SevenNet-0 (machine-learned potential) gives MnIr₃ (P6₃/mmc) (remark: not the ground state) a volume per atom of 13.9 Å^3/atom.